Task: estimate the PBEsol result for the (11-20) surface plane of ordered Mg0.25Cd0.25Zn0.5S (R3m, no. 160) (3.9 Å thick film).
Answer: surface energy per unit area 0.40 J m⁻²

Q: What does PBE give for the (100) surface plane of IrO2 (iridium(IV) oxide) (P42/mnm, no. 136) (9.1 Å thick film)?
A: The surface energy per unit area is 1.94 J m⁻².

Q: What does MEAM (force field) give for the (10-10) surface plane of wurtzite aluminium nitride (P63mc, no. 186) (8.1 Å thick film)?
A: The surface energy per unit area is 1.61 J m⁻².

Task: estimate the PBEsol result for the (010) surface plane of Cu3Ni (C2/m, no. 12) (3.8 Å thick film).
Answer: surface energy per unit area 2.11 J m⁻²

Task: estimate the PBEsol result for the (010) surface plane of Al5Cu3Ir (Imm2, no. 44) (6.5 Å thick film).
Answer: surface energy per unit area 1.22 J m⁻²

Task: estimate the LDA result for the (001) surface plane of tetragonal moly disilicide (3.9 Å thick film) (remark: doubtful: it includes the strain energy of another functional's geometry).
Answer: surface energy per unit area 2.75 J m⁻²

Q: What does PW91 give for the (001) surface plane of ordered W0.6Mo0.4 (C2/m, no. 12) (14.9 Å thick film) (remark: doubtful: it includes the strain energy of another functional's geometry)?
A: The surface energy per unit area is 3.25 J m⁻².

Task: estimate the PET-OMat-S (machine-learned potential) result for the (100) surface plane of FeLiP (P4/nmm, no. 129) (3.7 Å thick film).
Answer: surface energy per unit area 1.39 J m⁻²

Task: estimate the LDA (VWN) result for the (110) surface of TiTaC2 (P4/mmm) (13.3 Å film) (remark: doubtful: it includes the strain energy of another functional's geometry).
Answer: surface energy per unit area 2.01 J m⁻²

Q: What does EAM (force field) give for the (001) surface plane of CuNi3Pt2 (P2/m, no. 10) (12.5 Å thick film)?
A: The surface energy per unit area is 2.57 J m⁻².

Q: What does PBE give for the (0001) surface plane of 4H-metallic silver (P63/mmc, no. 194) (16.9 Å thick film)?
A: The surface energy per unit area is 0.71 J m⁻².
Measurements on Ag (Fm-3m) find a mean surface energy of 1.14 J/m².

Q: What does LDA give for the (11-20) surface plane of NiPt2CoSi2 (R3m, no. 160) (7.7 Å thick film) (remark: doubtful: it includes the strain energy of another functional's geometry)?
A: The surface energy per unit area is 2.44 J m⁻².

Q: What does MEAM (force field) give for the (110) surface of CoCu2 (Fm-3m) (7.8 Å film)?
A: The surface energy per unit area is 0.86 J m⁻².

Q: What does PBE give for the (010) surface plane of NbWO4 (Cmmm, no. 65) (7.0 Å thick film)?
A: The surface energy per unit area is 0.97 J m⁻².

Task: estimate the PBEsol result for the (110) surface of zinc-blende GaBi (F-43m) (9.0 Å film).
Answer: surface energy per unit area 0.42 J m⁻²

Q: What does r2SCAN+SOC give for the (10-10) surface plane of ε-tantalum(III) nitride (P-62m, no. 189) (16.3 Å thick film)?
A: The surface energy per unit area is 2.94 J m⁻².